We ran MACE-MPA-0 (machine-learned potential) on monoclinic Ba$_4$Sr$_3$MgSi$_4$ (Pm) and found that its bulk modulus is 33 GPa. We ran PET-OMat-S (machine-learned potential) on hexagonal MgPt$_2$Ga (P6$_3$/mmc) and found that its bulk modulus is 126 GPa. We ran PET-OMat-S (machine-learned potential) on monoclinic Ru$_4$IrRh$_3$Co$_6$ (Pm) and found that its bulk modulus is 207 GPa. When monoclinic MgZnGeSi$_2$O$_8$ (Cm) is calculated with rigid-ion Morse (force field), the bulk modulus is 140 GPa. We ran PBEsol on orthorhombic BaSrNi$_2$Zn$_2$Ge$_4$ (C222) and found that its bulk modulus is 76 GPa. We ran HSE06 on LaYSbBi (R3m) and found that its bulk modulus is 57 GPa. When RbLi2AcBiSb (C2/m) is calculated with r²SCAN, the bulk modulus is 24 GPa. We ran EAM (force field) on tetragonal TiTaCo$_2$ (P4/mmm) and found that its bulk modulus is 145 GPa. We ran PET-MAD-S 1.6 (machine-learned potential) on monoclinic YScIn$_4$N$_6$ (C2/m) and found that its bulk modulus is 171 GPa. When orthorhombic CsRb$_3$Br$_4$F$_4$ (Amm2) is calculated with PET-MAD-S 1.6 (machine-learned potential), the bulk modulus is 22 GPa. When cubic Co$_6$BSn$_2$ (Fm-3m) is calculated with SevenNet-0 (machine-learned potential), the bulk modulus is 197 GPa. When Sc2Zr3Zn2 (R3m) is calculated with SevenNet-l3i5 (machine-learned potential), the bulk modulus is 66 GPa.